Computed values

Al3Sc with 4% Nb for Sc | VASP (PBEsol), unrelaxed | APB energy on the cross-slip plane 475 mJ/m² | solute-induced Δa/a₀ -0.574 %
MnAlSi (Fdd2, orthorhombic) | r²SCAN | largest atomic magnetic moment 1.69 μB | saturation magnetization 0.00 T | energy of the lowest non-ferromagnetic order relative to the ferromagnetic state -247 meV per magnetic atom
(11-20) LaNiZn4 surface (P-6m2, hexagonal), nonmagnetic calculation | r²SCAN | work function Φ 3.80 eV
MoS2 with a WS2 content of 20% and niobium doping of 10^20.26 cm⁻³, for a growth temperature of 1100 °C and an anion share of 0.9 | HSE06 defect energies in mass action | log₁₀ of the free-hole density nh in cm⁻³ 19.46 | log10 concentration at the solubility limit (at./cm³) 20.69 | dopant supersaturation -0.431 eV
Tl knocked out of GaSb at +2.5% strain | GGA-PBEsol | Frenkel-pair formation energy EFP 2.84 eV | relaxation volume of the pair -7.22 Å^3
Ca2IrH5 (I4mm) | HSE | calculated energy band gap 1.59 eV
Rb2CuRhCl6 (P-3m1, trigonal) | r2SCAN+rVV10 | net spin moment 0.00 μB/atom
Pa3As (Pm-3m, cubic) | GGA-PBE | net spin moment 0.00 μB/atom
matlockite (PbClF) (P4/nmm, tetragonal) | r²SCAN | formation enthalpy -2.04 eV/atom [experiment: formation enthalpy = -534 kJ/mol (tetragonal)]
O3-NaScO2 | r2SCAN, quasi-harmonic to first order | mean linear thermal expansion coefficient at 300 K from r2SCAN 13.5 ×10⁻⁶ K⁻¹ | average linear thermal expansion coefficient from 300 to 1000 K calculated with r2SCAN 15.3 ×10⁻⁶ K⁻¹ | r2SCAN-calculated mean Grüneisen constant at 300 K 1.53 | αV BT (300 K, r²SCAN) 4.33 MPa/K
K4CaI6 (R-3c) | r2SCAN+rVV10 | net spin moment 0.00 μB/atom
Ca3Ni7In2 (R3m) | r²SCAN | net spin moment 0.00 μB/atom
(102) RaNi2As2 surface (I4/mmm, tetragonal), nonmagnetic calculation | r²SCAN | surface energy per unit area 0.64 J m-2
RbTl3O2F4 (Pmc21, orthorhombic) | GLLB-SC | calculated minimum direct gap minus fundamental gap from GLLB-SC 0.54 eV
PdHg2 (P4/mmm), (111) surface | r²SCAN | surface energy per unit area 0.66 J m-2
(100) BiSCl surface (Pnma, orthorhombic) | r2SCAN+rVV10 | ionization potential 7.22 eV